| Formula | Space group | Theory | Lowest optical phonon at the zone centre (negative if imaginary) [cm⁻¹] |
|---|---|---|---|
| NbHfN2 | Cm | PET-MAD-S 1.6 (machine-learned potential) | 98.98 |